DFT results

With HSE06 hybrid DFT, we obtain for a Nb substitutional on Al (Nb(Al)) in AlSb a 0–0 transition energy for hole capture starting from charge state -1 of 1.41 eV, a lattice reorganization energy λ (h⁺ capture, initial q = -1) of 0.80 eV, a vertical emission energy for radiative hole capture by the -1 state of 0.61 eV and a spectral width of the emission at T = 300 K (h⁺ capture, initial q = -1) of 0.48 eV. Calculations on a H substitutional on As (H(As)) in ordered AlSb0.125As0.875 [F-43m] (ordered alloy, 24g Wyckoff site, 4-fold Al coordination, average bond length 2.47 Å) with r2SCAN with HSE06 band edges yield a zero-phonon line (ZPL) for electron capture at q = +2 of 0.85 eV, an E_rel (e⁻ capture at q = +2) of 0.36 eV, a mean phonon energy ħω for electron capture at q = +2 of 26 meV, a lower limit on the Huang–Rhys factor for electron capture by a center of charge +2 of 13.8, a classical CC-diagram barrier to nonradiative electron trapping by a defect of charge +2 of 0.17 eV and a luminescence band width at 300 K for capture of an electron by the defect with charge +2 of 0.33 eV.